HfTiN2 (P-6m2), neutral Hf vacancy, 36-atom cell by LDA → density of states N(E) averaged over approximately E_F ± 0.4 eV 0.306 states/eV per atom
ordered Ta0.5Nb0.5Ru (P4/mmm, tetragonal), W_{Ta}, 1 of 8 replaced by r2SCAN → density of states N(E) averaged over approximately E_F ± 0.4 eV 0.793 states/eV per atom
rocksalt tin antimonide by r2SCAN → density of states N(E) averaged over approximately E_F ± 0.4 eV 0.412 states/eV per atom
YPtCd (I4mm) by LDA → density of states N(E) averaged over approximately E_F ± 0.4 eV 0.379 states/eV per atom
HfTaZr6Si8 (Pm) by rVV10 → density of states N(E) averaged over approximately E_F ± 0.4 eV 0.321 states/eV per atom
ordered NiSi0.5Ge0.5 (Pmc21, orthorhombic) by PBEsol → density of states N(E) averaged over approximately E_F ± 0.4 eV 0.307 states/eV per atom
ordered Hf0.25Zr0.75N (Pmmm, orthorhombic), O_{N} (site 3 of 3), 1 of 16 replaced by AM05 → density of states N(E) averaged over approximately E_F ± 0.4 eV 0.312 states/eV per atom
OsNbLi2O6 (R-3, rhombohedral) by PBEsol → density of states N(E) averaged over approximately E_F ± 0.4 eV 0.433 states/eV per atom, spin polarisation in the vicinity of the Fermi level 17.89 %, max. atomic spin moment m_s 0.933 μ_B